DFT results

SrSn2As2 [R-3m], (11-20) surface, 8.4 Å film
functional: DFT-LDA
ionisation energy: 4.1 eV

cubic Sr6ZrO8 [Fm-3m], phosphorus on the oxygen site (P(O)) (6-fold site), doped with 6.25% phosphorus
functional: DFT (r2SCAN)
total magnetization of the cell: 0.999 Bohr magnetons
highest spin magnetic moment among all atomic sites: 0.330 Bohr magnetons

cubic NbFeIrAl [F-43m], (110) facet, film 6.4 angstroms in thickness
functional: r2SCAN+rVV10
density of electronic states g(E) within roughly 0.2 eV on either side of the Fermi level: 0.629 states/eV per atom
electron spin polarization in an energy window around E_F: -13.60 %
highest spin magnetic moment among all atomic sites: 2.674 Bohr magnetons

monoclinic FrAsH [C2/m]
functional: PET-MAD-S 1.6 (machine-learned potential)
remark: doubtful: it relaxed to a cell whose proportions differ from the given one's by over 8%
ΔH_f: -0.3 eV/atom

zinc-blende GaN [F-43m]
functional: rSCAN
calculated band gap: 2.3 eV
experiment: band gap 3.3 eV (zincblende, 0 K)

Ga6AlAsSb6 [R3m], neutral O interstitial, 42-atom cell
functional: DFT (PBEsol)
density of electronic states g(E) within roughly 0.4 eV on either side of the Fermi level: 0.135 states/eV per atom

monoclinic Rb3Tl3Cl2Br4 [Cm]
functional: PET-OMat-S (machine-learned potential)
transverse sound velocity v_t of the polycrystalline aggregate: 1.238 km/s
elastic Debye temperature θ_D: 121.1 K

monoclinic Ca2FeReO6 [P21/c], (010) facet, film 11.1 angstroms in thickness
functional: DFT (r2SCAN)
remark: doubtful
magnetization M: 0.1 Bohr magnetons per atom

tetragonal La2ScPt4Ga3 [P-4m2]
functional: HISS
density of electronic states g(E) within roughly 0.4 eV on either side of the Fermi level: 0.501 states/eV per atom

tetragonal SrIr2Ge2 [I4/mmm], ruthenium on the iridium site (Ru(Ir)), 1 of 10 replaced
functional: AM05
remark: doubtful: it includes the strain energy of another functional's geometry
ΔE_sub: 0.2 eV

Cs2NaFeH6 [P-3m1]
functional: DFT (PBEsol)
lowest zone-center optical phonon frequency (negative if imaginary): -1268 1/cm

monoclinic SrTaF7 [P21/m], (010) facet, film 3.6 angstroms in thickness
functional: DFT (r2SCAN)
ionisation energy: 9.2 eV

tetragonal UAsTe [P4/nmm], (100) facet, film 8.1 angstroms in thickness
functional: DFT (PBEsol)
workfunction: 4.3 eV

Ca2GeP2 [Cmc21]
functional: MACE-MPA-0 (machine-learned potential)
remark: doubtful: the cell is unstable against strain in DFT
VRH shear modulus G: 24.97 GPa
Young's modulus (Voigt–Reuss–Hill average): 64.55 GPa
isotropic Poisson ratio (VRH): 0.292
isotropic aggregate V_P: 5.213 km/s
transverse sound velocity v_t of the polycrystalline aggregate: 2.824 km/s
elastic Debye temperature θ_D: 331.0 K

tetragonal YCu4Al2 [I4/mmm], (101) facet, film 4.0 angstroms in thickness
functional: hybrid DFT (HSE06)
workfunction: 4.6 eV

Be2Zn5Hg3Te10 [Pm]
functional: PET-OMAD-S (machine-learned potential)
volume: 29 A^3/atom

Nb5V [C2/m]
functional: PET-MAD-S 1.6 (machine-learned potential)
lowest zone-center optical phonon frequency (negative if imaginary): 104.9 1/cm

monoclinic CsTiSe2 [C2/c]
functional: DFT-LDA
remark: doubtful: it includes the strain energy of another functional's geometry
ΔH_f: -1.2 eV/atom

rhombohedral Cu2MoCl6 [R3]
functional: HSE06+D3(BJ)
remark: doubtful
calculated band gap: 0.6 eV

tetragonal CaNi2Cu4 [I4/mmm], (101) facet, film 3.8 angstroms in thickness
functional: DFT (PBEsol)
remark: doubtful
density of electronic states g(E) within roughly 0.2 eV on either side of the Fermi level: 0.770 states/eV per atom

monoclinic La5YAs6 [C2/m], neutral vacant arsenic site (Va(As)) (site 2 of 2), 36-atom simulation cell, with respect to the elemental phases
functional: DFT (PBEsol)
ΔE_f: 3.1 eV

tetragonal AgHg2AlS4 [I-42m], cadmium on the silver site (Cd(Ag)), 1 of 5 replaced
functional: DFT (PBEsol)
ΔE_sub: -0.2 eV

PtAg3Zn4 [P4/mmm], (110) surface, 4.1 Å film
functional: PET-OMat-S (machine-learned potential)
γ_surf: 0.9 J m-2

tetragonal Nb8AgAu23 [I4mm]
functional: HSEsol
density of electronic states g(E) within roughly 0.4 eV on either side of the Fermi level: 0.456 states/eV per atom

rhombohedral YAuO2 [R-3m]
functional: MACE-MPA-0 (machine-learned potential)
incompressibility: 118 GPa

GaBi2 [I4/mmm], (100) surface, 9.3 Å film
functional: DFT (r2SCAN)
average nearest-neighbour interatomic distance: 3.003 angstrom
film thickness t from the outermost nuclear positions: 7.293 angstrom
minimum nearest-neighbour distance: 2.966 angstrom

orthorhombic CeNiAlSi3 [Cmcm]
functional: DFT (r2SCAN)
volume: 16 A^3/atom

orthorhombic Li2O [Pnma], (001) facet, film 8.7 angstroms in thickness
functional: HSE12s
electron affinity: 0.9 eV

scheelite-type SrZnF4, (001) facet, film 5.8 angstroms in thickness
functional: DFT (PBEsol)
ionisation energy: 8.0 eV

orthorhombic VCu5Al2 [Pmmm], neutral vacant vanadium site (Va(V)), supercell of 32 atoms
functional: DFT (r2SCAN)
density of electronic states g(E) within roughly 0.4 eV on either side of the Fermi level: 0.340 states/eV per atom
electron spin polarization in an energy window around E_F: 5.75 %
total magnetization of the cell: 2.676 Bohr magnetons
highest spin magnetic moment among all atomic sites: 2.123 Bohr magnetons

Fe3Ni2 [Pmna], (100) surface, 6.0 Å film
functional: MEAM (force field)
γ_surf: 2.1 J m-2

ScPdSi, (11-20) film, about 11 Å thick (on the ordered crystal's own axes)
functional: vdW-DF3-opt1
workfunction: 4.4 eV